DFT-PBE gives Bi1 Cs5 Sb2 Sr2 in I4mm a ρ of 4.204 g/cm3, a mean nearest-neighbour (NN) spacing of 3.783 Å, a length of lattice vector a of 6.025 Å, a unit-cell parameter c of 28.12 Å, an average distance from Sb to its 4 nearest neighbors of 3.749 Å and an average distance from Bi to its 4 nearest neighbors of 3.463 Å. DFT-PBEsol gives O6 Sn2 Ti1 Zr1 in I4mm a V/N of 13 Å3/atom. HSE06+D3(BJ) gives cubic Na3Bi a calculated gap between the highest occupied and lowest unoccupied levels of 0.117 eV. DFT-PBE gives B20 MnSi a formation energy per atom of -0.5 eV atom⁻¹. Measurements on MnSi (P213) find a formation enthalpy of -58.62 kJ/mol. HSE06@PBE gives a (100) slab of Bi1 Sb1 Se3 in Pnma (film thickness 11.6 Å) a CBM depth below vacuum of 4.1 eV. DFT-PBEsol predicts that the point defect V_Hf (q = 0) in Hf1 N3 Ti2 in P-3m1 (calculated in a cell of 48 atoms) has a DOS near EF (about ±0.4 eV) of 0.363 states/eV per atom. PET-OMat-S (machine-learned potential) gives a (10-10) slab of 4H-SiC (5.3-Å-thick slab passivated with hydrogen) an excess energy per unit surface area vs. the bulk and free H2 molecules of -0.171 J/m². SevenNet-l3i5 (machine-learned potential) gives a (111) slab of L12 Ag3Au in Pm-3m (film thickness 9.4 Å) a γ_surf of 0.7 J/m².